Computed values

formula	symmetry	system	functional	remark	result
gas-phase reaction Ag(hfac)(PH3) → Ag(hfac) + PH3	-	hfac: hexafluoroacetylacetonato	PBE0-D3(BJ)	-	Ag-P distance to the leaving ligand in the reactant 2.308 Å; total Wiberg-Mayer bond order to the leaving ligand 0.51; relaxed force constant of the bond that breaks 124 N/m; Bader charge on the leaving ligand in the reactant 0.25 e; electronic dissociation energy to unrelaxed fragments 141 kJ/mol
β-Si3N4(0001) terminated with 6.0 NH2/nm² and 6.0 NH/nm²	-	etch step (*N)2(*NH)SiF + H2O(g) + H2O(g) → (*N)2SiF(OH)···*NH2 + H2O(g) (H2O adding across the Si-N back bond (to *NH), with a second H2O as the proton's relay), simulation cell with a 1.50 nm² cross-section parallel to the surface	r2SCAN+rVV10	-	zero-point correction to the activation barrier (from the adsorbed state) -0.02 eV; zero-point correction to the transition-state energy (relative to the separated reactants) 0.17 eV; zero-point correction to the co-adsorption energy of both molecules before reaction 0.19 eV; zero-point correction to the reaction energy (from the separated reactants to the separated products) 0.16 eV
CHCHC* → CCHC* + H* on Rh(111) precovered with 4.0 N/nm²	-	1.01 nm² of surface per periodic cell	rev-vdW-DF2	not checked against measurements	reaction energy (each species adsorbed separately) 0.53 eV
CH2CH(O)CHCH + O → CH2CH(O)CHC + OH reaction with all species adsorbed on Ir(111)	-	-	optB88-vdW//rev-vdW-DF2	not checked against measurements	reaction energy (each species adsorbed separately) -0.11 eV
α-cristobalite SiO2(101) with 4.9 single silanols per nm²	-	Cl atom (in AlCl2; bonded to Al; accepting an H bond from O; one of 2 alike) of the adsorbed product of the step O-H* + AlCl3 → O-AlCl2* + HCl, coverage 0.61 per nm²	HSE06 ΔSCF on r2SCAN+rVV10 geometries	its lab check passed, but had no case like this; the product may have lower forms	core-level Cl 2p3/2 binding energy (from the vacuum level of the adsorbate-free surface, calibrated to one measured line) 205.12 eV
bare (-111) surface of monoclinic ZrO2	-	adsorbed product of the step Hf(NMe2)4 → Hf(NMe2)3* + NMe2*, adsorbed at an areal density of 0.75/nm²	r2SCAN on r2SCAN+rVV10 geometries	the product may have lower forms	shift of the vacuum level by the adsorbate (relative to the adsorbate-free surface) -0.62 eV
OH/t-MoSi2(112) (Si-terminated)	-	-	RPBE//rev-vdW-DF2	the same calculation in rev-vdW-DF2 missed its lab check	formation energy (against H2O(g) and H2(g)) -1.09 eV
amorphous In-Ga-Zn oxide (In:Ga:Zn = 2:1:3)	-	Ga atom (bonded to 5 O; to 4 O without the defect; 3.46 Å from the defect) at interstitial H (charge -1; as a hydroxyl; nearest metals Zn at 2.4 Å, Zn at 2.5 Å, In at 2.6 Å, In at 2.6 Å and In at 2.7 Å)	HSE06 on r2SCAN geometries	such values missed their lab check; a learned potential made the glass; metals trap two of the electrons, and in HSE06 such forms are almost never as stable as charge +1; includes a lasting rearrangement of the glass	quadrupole coupling C_Q of ⁷¹Ga 12.9 MHz
hydroxylated monoclinic HfO2 (-111) facet with 2.3 terminal OH and 2.3 μ-OH groups per nm²	-	C atom (bonded to 2 H, C and Al, and to Hf of the surface) of intact adsorbed AlEt3, adsorbed at an areal density of 0.76/nm²	r2SCAN+rVV10	a bond of the surface opens	shortest bond length C-H 1.10 Å; longest bond length C-H 1.11 Å; bond length C-C 1.54 Å; bond length C-Al 2.09 Å; bond length C-Hf (to the surface) 2.60 Å; height above the adsorbate-free surface's top heavy atom 0.9 Å
bare Cu(111)	-	tricarbonyl(2,3-dimethylbutadiene)ruthenium adsorbed on a full inhibitor layer of 3-hexyne (bound by hexyne → C6H9* + ½ H2; 2.7 per nm²), less one molecule per cell,, 1.48 nm² cell, gas at 10 Pa	transition-state theory on optB88-vdW//r2SCAN+rVV10	not checked against measurements; with estimated vibrations	log10 of the equilibrium fractional coverage by the intact molecule, ignoring reactions (250 °C) -5.5
RuC	P-6m2	-	r2SCAN+rVV10//rev-vdW-DF2	not checked against measurements; has imaginary modes	formation energy 0.6 eV per atom
clean anatase TiO2(101)	-	ligand transfer O* + SO2Cl2 → O-SO2Cl* + Cl*, which hands Cl to a top Ti atom (originally bonded to 5 O), simulation cell with a 1.55 nm² cross-section parallel to the surface	r2SCAN+rVV10	-	Bader charge of the reacting Ti atom at the transition state 2.31 e; Bader charge of the reacting O atom at the transition state -1.22 e; Bader charge of the reacting S atom at the transition state 3.00 e; Bader charge of the reacting Cl atom at the transition state -0.34 e